As measured, Au (Fm-3m) has a mean surface energy of 1.35 J/m². When a (10-11) slab of cubic Au (gold) in Fm-3m (12.1 Å slab) is calculated with DFT-LDA (remark: doubtful: it includes the strain energy of another functional's geometry), the surface energy is 1.18 J m⁻². We ran PET-MAD-S 1.6 (machine-learned potential) on the (100) surface of Hf2IrSi2 in P4/mbm (9.3 Å film) and found that its surface energy is 2.32 J m⁻². We ran r²SCAN on a (11-20) slab of trigonal Ru5Co3 in P3m1 (4.0 Å slab) (remark: doubtful) and found that its surface energy is 2.86 J m⁻². When a (11-20) slab of rhombohedral Cd2Hg2STe3 in R3m (11.2 Å slab) is calculated with HSE (remark: doubtful: it includes the strain energy of another functional's geometry), the surface energy is 0.14 J m⁻². When a (100) slab of orthorhombic Sc5AsSe4 in Immm (5.7 Å slab) is calculated with HSE (remark: doubtful: it includes the strain energy of another functional's geometry), the surface energy is 0.95 J m⁻². When a (010) slab of orthorhombic TaNbW6 in Imm2 (9.0 Å slab) is calculated with GGA-PBEsol, the surface energy is 3.34 J m⁻². We ran HISS on the (11-20) surface of MgCd2HgTe4 in R3m (9.2 Å film) (remark: doubtful: it includes the strain energy of another functional's geometry) and found that its surface energy is 0.27 J m⁻². When a (001) slab of monoclinic Al2V2O7 in C2/c (9.7 Å slab) is calculated with MACE-MPA-0 (machine-learned potential), the surface energy is 0.81 J m⁻². We ran r2SCAN+SOC on a (110) slab of orthorhombic platinum silicide (6.1 Å slab) (remark: doubtful: it includes the strain energy of another functional's geometry) and found that its surface energy is 1.55 J m⁻². We ran r²SCAN on a (110) slab of orthorhombic Ti2NbSn in Ama2 (10.7 Å slab) and found that its surface energy is 1.79 J m⁻². We ran DFT-LDA on a (001) slab of orthorhombic LaBi2Sb2 in Cmcm (9.5 Å slab) and found that its surface energy is 0.52 J m⁻². We ran r2SCAN+SOC on a (110) slab of tetragonal TiRh8 in I4/mmm (5.7 Å slab) (remark: doubtful: it includes the strain energy of another functional's geometry) and found that its surface energy is 2.40 J m⁻². We ran vdW-DF3-opt2 on a (001) slab of monoclinic YSeO3F in P2_1/c (3.5 Å slab) (remark: doubtful: it includes the strain energy of another functional's geometry) and found that its surface energy is 0.50 J m⁻². When the (100) surface of Ni7GaAs2 in I4/mmm (3.6 Å film) is calculated with GGA-PBEsol (remark: doubtful: the cells may differ in a second way, such as a distortion that only some of them made, so their differences needn't come from the stated change), the surface energy is 1.79 J m⁻². When a (100) slab of tetragonal Nb8Co in I4/mmm (4.8 Å slab) is calculated with HSE (remark: doubtful: it includes the strain energy of another functional's geometry), the surface energy is 2.37 J m⁻². We ran GGA-PBEsol on a (10-10) slab of hexagonal MoPt5 in P-62m (4.1 Å slab) and found that its surface energy is 2.51 J m⁻². When a (010) slab of orthorhombic Pt2GeBi in Pbcm (3.6 Å slab) is calculated with HSE (remark: doubtful: it includes the strain energy of another functional's geometry), the surface energy is 0.73 J m⁻². We ran HSE on a (101) slab of paratellurite (tellurium dioxide) (8.1 Å slab) (remark: doubtful: it includes the strain energy of another functional's geometry) and found that its surface energy is 0.29 J m⁻². We ran HSEsol on a (110) slab of tetragonal Sc5AuAl4 in P4/mmm (9.5 Å slab) (remark: doubtful: it includes the strain energy of another functional's geometry) and found that its surface energy is 1.44 J m⁻². When a (11-20) slab of trigonal AuAg4In in P3m1 (8.9 Å slab) is calculated with HSEsol (remark: doubtful: it includes the strain energy of another functional's geometry), the surface energy is 0.84 J m⁻². We ran HISS+SOC on a (100) slab of orthorhombic AgPSe in Pnma (18.4 Å slab) (remark: doubtful: it includes the strain energy of another functional's geometry) and found that its surface energy is 0.19 J m⁻². We ran r²SCAN on the (11-20) surface of SnGe4Se4Te in R3m (8.0 Å film) and found that its surface energy is 0.24 J m⁻². We ran r2SCAN+SOC on a (010) slab of orthorhombic Ba6Mg5Ag in Cmmm (9.0 Å slab) (remark: doubtful: it includes the strain energy of another functional's geometry) and found that its surface energy is 0.49 J m⁻². When the (110) surface of InGaBi2 in C2/m (4.3 Å film) is calculated with HSE12s (remark: doubtful: it includes the strain energy of another functional's geometry), the surface energy is 0.25 J m⁻².